BaCa(CO3)2 (P21/m), interstitial Ca, in the growth that favours it most / r2SCAN with HSE06 band edges (remark: further charges may be stable) / formation energy at the VBM for charge state +2 -1.71 eV
Ca₂HfO₄ (Pbam), Al atom occupying a Hf lattice site (AlHf), growth conditions giving the lowest defect formation energy / r2SCAN with HSE06 band edges / formation energy at the VBM for charge state 0 2.06 eV / formation energy at the VBM for charge state -1 3.26 eV
Ag₃NSeO₃ (R3c), S atom occupying a N lattice site (SN), in equilibrium with the competing phases the host would decompose into / r2SCAN with HSE06 band edges / formation energy at the VBM for charge state +1 1.10 eV
GaAlSb₂ (R3m), Al interstitial (Alᵢ), growth conditions giving the lowest defect formation energy / r2SCAN+rVV10 with HSE06 band edges (remark: further charges may be stable) / formation energy at the VBM for charge state +1 1.06 eV / formation energy at the VBM for charge state 0 2.10 eV
brownmillerite dicalcium aluminate, Cr atom occupying an Al lattice site (CrAl), 4a site (0, 0, 0.49), most favorable growth conditions for the defect / r2SCAN with HSE06 band edges (remark: further charges may be stable) / formation energy at the VBM for charge state 0 0.07 eV
orthorhombic barium orthosilicate (Pnma), La atom occupying a Ba lattice site (LaBa), Wyckoff 4c, x = 0.01, y = 0.25, z = 0.19, in the chemical potential limit that most favors the defect / r2SCAN with HSE06 band edges (remark: further charges may be stable) / formation energy at the VBM for charge state +1 -4.16 eV / formation energy at the VBM for charge state -1 7.73 eV / formation energy at the VBM for charge state -2 13.71 eV / formation energy at the VBM for charge state -3 19.85 eV
La3AlO6 (Cmc21), Fe on Al's site, in the growth that favours it most / r2SCAN with HSE06 band edges (remark: further charges may be stable; Its formation energy is below zero at every Fermi level, so either the crystal takes up this defect in bulk, or a competing phase that would limit it isn't listed) / formation energy at the VBM for charge state +3 -3.48 eV / formation energy at the VBM for charge state +2 -2.90 eV / formation energy at the VBM for charge state +1 -1.69 eV / formation energy at the VBM for charge state 0 -0.19 eV
cassiterite (stannic oxide), K in an interstitial position (Kᵢ), growth conditions giving the lowest defect formation energy / r2SCAN with HSE06 band edges / formation energy at the VBM for charge state +1 3.09 eV / formation energy at the VBM for charge state 0 5.90 eV
SrSiO3 (Pm-3m), C on O's site, in the growth that favours it most / r2SCAN with HSE06 band edges (remark: further charges may be stable) / formation energy at the VBM for charge state +2 0.50 eV
beta-bismuth niobate, Cl atom occupying an O lattice site (ClO), Wyckoff 2i, x = 0.49, y = 0.1, z = 0.32, growth conditions giving the defect its lowest formation energy / r2SCAN with HSE06 band edges (remark: further charges may be stable) / formation energy at the VBM for charge state +1 -0.88 eV
Hf3SnO8 (P2), Sb on Sn's site, in the growth that favours it most / r2SCAN with HSE06 band edges / formation energy at the VBM for charge state 0 1.12 eV
BaSm2PtO5 (P4/mbm), interstitial H, in the growth that favours it most / r2SCAN with HSE06 band edges (remark: further charges may be stable) / formation energy at the VBM for charge state +1 -0.64 eV
lead uranate (PbUO₄) (Pbcm), Nb atom occupying a U lattice site (NbU), growth conditions giving the lowest defect formation energy / r2SCAN with HSE06 band edges / formation energy at the VBM for charge state -1 2.19 eV
Ba₃Al₄O₉ (P1̄), La atom occupying a Ba lattice site (LaBa), Wyckoff 2i, x = 0.18, y = 0.56, z = 0.15, growth conditions giving the defect its lowest formation energy / r2SCAN with HSE06 band edges (remark: further charges may be stable) / formation energy at the VBM for charge state +1 -3.60 eV
TiO2(B) (C2/m), Si on Ti's site, site 4i at 0.19 0 0.78, in the growth that favours it most / r2SCAN with HSE06 band edges / formation energy at the VBM for charge state +1 0.19 eV / formation energy at the VBM for charge state 0 1.14 eV
double perovskite barium magnesium tungstate (Fm3̄m), N atom occupying an O lattice site (NO), growth conditions giving the lowest defect formation energy / r2SCAN with HSE06 band edges / formation energy at the VBM for charge state +3 -1.07 eV / formation energy at the VBM for charge state +2 -0.61 eV
B-tantala, Gd atom occupying a Ta lattice site (GdTa), growth conditions giving the lowest defect formation energy / r2SCAN with HSE06 band edges (remark: further charges may be stable) / formation energy at the VBM for charge state 0 5.20 eV / formation energy at the VBM for charge state -1 6.14 eV / formation energy at the VBM for charge state -2 7.32 eV
tungsten(VI) oxide (WO₃) (P2₁/c), Sb atom occupying a W lattice site (SbW), growth conditions giving the lowest defect formation energy / r2SCAN with HSE06 band edges / formation energy at the VBM for charge state +2 0.46 eV / formation energy at the VBM for charge state 0 2.12 eV / formation energy at the VBM for charge state -1 3.10 eV
ilmenite LN, Cl atom occupying an O lattice site (ClO), growth conditions giving the lowest defect formation energy / r2SCAN with HSE06 band edges / formation energy at the VBM for charge state +1 -2.33 eV / formation energy at the VBM for charge state 0 1.80 eV / formation energy at the VBM for charge state -1 6.56 eV
tricalcium tungstate (Ca₃WO₆) (R3̄), Ca antisite on the W site (CaW), 3b site (0, 0, 0.5), under growth conditions most favorable to the defect / r2SCAN with HSE06 band edges (remark: further charges may be stable) / formation energy at the VBM for charge state 0 6.27 eV / formation energy at the VBM for charge state -1 8.65 eV / formation energy at the VBM for charge state -2 10.51 eV / formation energy at the VBM for charge state -3 12.75 eV / formation energy at the VBM for charge state -4 15.98 eV
Tb₃WO₆(BO₃) (P6₃), Tb antisite on the W site (TbW), growth conditions giving the lowest defect formation energy / r2SCAN with HSE06 band edges / formation energy at the VBM for charge state 0 5.73 eV / formation energy at the VBM for charge state -1 7.32 eV / formation energy at the VBM for charge state -2 9.03 eV / formation energy at the VBM for charge state -3 11.05 eV
barium orthotitanate (Ba₂TiO₄) (P2₁/c), O interstitial (Oᵢ), growth conditions giving the lowest defect formation energy / r2SCAN with HSE06 band edges / formation energy at the VBM for charge state +2 0.38 eV
Mg₂NbN₃ (C2/c), Ti atom occupying a Nb lattice site (TiNb), growth conditions giving the lowest defect formation energy / r2SCAN with HSE06 band edges (remark: further charges may be stable) / formation energy at the VBM for charge state 0 1.66 eV / formation energy at the VBM for charge state -1 1.77 eV
Ba2MgGe2O7 (P-421m), Ge on Mg's site, in the growth that favours it most / r2SCAN with HSE06 band edges (remark: further charges may be stable) / formation energy at the VBM for charge state +2 -6.24 eV / formation energy at the VBM for charge state +1 -1.93 eV / formation energy at the VBM for charge state 0 1.33 eV